ωB97M-V//ωB97X-D3(BJ) run on [Rh(NH2)]⁺ → [NH2]⁺ + Rh (gas phase) (remark: not checked against measurements; a ground state's spin is unsure; an atom's spin-orbit lowering may be too small) finished: dissociation energy at 0 K = 6.33 eV
ωB97M-V//ωB97X-D3(BJ) run on gas-phase dissociation Ir(acac)(CO)⁺ → Ir(CO) + acac⁺ (rearranged), acac: acetylacetonato (remark: not checked against measurements) finished: dissociation energy at 0 K = 4.46 eV
ωB97M-V//ωB97X-D3(BJ) run on the gas-phase dissociation W(CO)2(PH3)⁺ → W(CO)2 + PH3⁺ (remark: not checked against measurements; a ground state's spin is unsure) finished: dissociation energy at 0 K = 4.84 eV
ωB97M-V//ωB97X-D3(BJ) run on gas-phase dissociation SiMe2Br⁺ → SiMe2⁺ + Br (remark: not checked against measurements) finished: dissociation energy at 0 K = 4.11 eV
ωB97M-V//ωB97X-D3(BJ) run on gas-phase dissociation Rh(allyl)(CO)2⁻ → Rh(CO)2⁻ + allyl (remark: not checked against measurements) finished: dissociation energy at 0 K = 1.71 eV
ωB97M-V//ωB97X-D3(BJ) run on gas-phase O-loss channel [RuO2Br]⁺ → [RuOBr]⁺ + O (remark: not checked against measurements; unsure, as CCSD(T) disagrees; a ground state's spin is unsure) finished: dissociation energy at 0 K = 3.21 eV
ωB97M-V//ωB97X-D3(BJ) run on the gas-phase dissociation Ru(EtCp)Me(CO)⁻ → RuMe(CO)⁻ + EtCp (remark: not checked against measurements; a ground state's spin is unsure) finished: dissociation energy at 0 K = 3.97 eV
ωB97M-V//ωB97X-D3(BJ) run on gas-phase dissociation SnMe3(NCO)⁻ → SnMe2(NCO) + CH3⁻ (remark: not checked against measurements) finished: dissociation energy at 0 K = 3.06 eV
ωB97M-V//ωB97X-D3(BJ) run on dissociation of gaseous As(O)H2⁺ into AsH2 and O⁺ (remark: not checked against measurements) finished: dissociation energy at 0 K = 7.91 eV
ωB97M-V//ωB97X-D3(BJ) run on gas-phase dissociation Ru(CO)(CNMe)⁺ → Ru(CNMe) + CO⁺, CNMe: methyl isocyanide (remark: not checked against measurements; unsure, as CCSD(T) disagrees) finished: dissociation energy at 0 K = 9.80 eV
ωB97M-V//ωB97X-D3(BJ) run on gas-phase dissociation NbMe3⁺ → NbMe2⁺ + CH3 (remark: not checked against measurements) finished: dissociation energy at 0 K = 3.03 eV
ωB97M-V//ωB97X-D3(BJ) run on the gas-phase dissociation Ta(OMe)5⁻ → Ta(OMe)4 + OCH3⁻ (remark: not checked against measurements; the ion is at best metastable) finished: dissociation energy at 0 K = 2.77 eV
ωB97M-V//ωB97X-D3(BJ) run on gas-phase dissociation Ti(OtBu)⁺ (rearranged) → Ti⁺ + OtBu (remark: not checked against measurements; unsure, as CCSD(T) disagrees) finished: dissociation energy at 0 K = 4.52 eV
ωB97M-V//ωB97X-D3(BJ) run on the gas-phase dissociation SiMe2(SiMe3)⁻ → SiMe2 + SiMe3⁻ (remark: not checked against measurements) finished: dissociation energy at 0 K = 2.53 eV
ωB97M-V//ωB97X-D3(BJ) run on gas-phase dissociation Al(vinyl)Cl2⁻ → AlCl2 + C2H3⁻ (remark: not checked against measurements) finished: dissociation energy at 0 K = 4.06 eV
ωB97M-V//ωB97X-D3(BJ) run on HfFCl⁻(g) → HfCl⁻(g) + F(g) (remark: not checked against measurements) finished: dissociation energy at 0 K = 7.59 eV
ωB97M-V//ωB97X-D3(BJ) run on the gas-phase dissociation Te(OH)(OMe)⁻ → Te(OH)⁻ + OCH3 (remark: not checked against measurements) finished: dissociation energy at 0 K = 1.59 eV
ωB97M-V//ωB97X-D3(BJ) run on dissociation of AgI⁻ into Ag and I⁻ in the gas phase (remark: not checked against measurements) finished: dissociation energy at 0 K = 0.99 eV
ωB97M-V//ωB97X-D3(BJ) run on loss of neutral PF3 from gas-phase Pd(PF3)⁺ to give Pd⁺ (remark: not checked against measurements) finished: dissociation energy at 0 K = 1.59 eV
ωB97M-V//ωB97X-D3(BJ) run on gas-phase dissociation MoCp(CO)2(NO)⁻ → MoCp(CO)2 + NO⁻ (remark: not checked against measurements) finished: dissociation energy at 0 K = 3.83 eV
ωB97M-V//ωB97X-D3(BJ) run on gas-phase dissociation PCl2(SMe)⁺ → PCl2 + SMe⁺ (remark: not checked against measurements) finished: dissociation energy at 0 K = 2.90 eV
ωB97M-V//ωB97X-D3(BJ) run on gas-phase dissociation InMe2F⁺ → InMe2 + F⁺ (remark: not checked against measurements) finished: dissociation energy at 0 K = 13.55 eV
ωB97M-V//ωB97X-D3(BJ) run on the gas-phase dissociation TMDSO⁺ → (CH3)2SiHOSi(CH3)2 + H⁺, parent molecule: 1,1,3,3-tetramethyldisiloxane (remark: not checked against measurements) finished: dissociation energy at 0 K = 8.13 eV
ωB97M-V//ωB97X-D3(BJ) run on the gas-phase dissociation SnOBr⁻ → SnBr⁻ + O (remark: not checked against measurements) finished: dissociation energy at 0 K = 5.21 eV
ωB97M-V//ωB97X-D3(BJ) run on gas-phase dissociation LaCl2(NMe2)⁺ → LaCl2 + NMe2⁺ (remark: not checked against measurements; a ground state's spin is unsure; the ion is taken intact, though it has a lower isomer) finished: dissociation energy at 0 K = 5.00 eV
ωB97M-V//ωB97X-D3(BJ) run on gas-phase dissociation SiMe(CF3)⁺ → Si(CF3) + CH3⁺ (remark: not checked against measurements) finished: dissociation energy at 0 K = 4.21 eV
ωB97M-V//ωB97X-D3(BJ) run on gas-phase dissociation YCl3(NCMe)⁻ → YCl3⁻ + MeCN, NCMe: acetonitrile (remark: not checked against measurements) finished: dissociation energy at 0 K = 1.20 eV
ωB97M-V//ωB97X-D3(BJ) run on gas-phase dissociation Ge(OH)(hfac)⁻ → Ge(OH) + hfac⁻, hfac: hexafluoroacetylacetonato (remark: not checked against measurements) finished: dissociation energy at 0 K = 2.38 eV
ωB97M-V//ωB97X-D3(BJ) run on gas-phase dissociation Mo(MeCp)(CO)2⁻ → Mo(CO)2⁻ + MeCp (remark: not checked against measurements) finished: dissociation energy at 0 K = 4.79 eV
ωB97M-V//ωB97X-D3(BJ) run on gas-phase dissociation InMe(iBu)⁻ → In(iBu)⁻ + CH3 (remark: not checked against measurements) finished: dissociation energy at 0 K = 2.29 eV
ωB97M-V//ωB97X-D3(BJ) run on WO2Cl⁻(g) → WOCl⁻(g) + O(g) (remark: not checked against measurements; a ground state's spin is unsure) finished: dissociation energy at 0 K = 7.64 eV
ωB97M-V//ωB97X-D3(BJ) run on the gas-phase dissociation AsMe2⁻ → AsMe⁻ + CH3 (remark: not checked against measurements) finished: dissociation energy at 0 K = 2.48 eV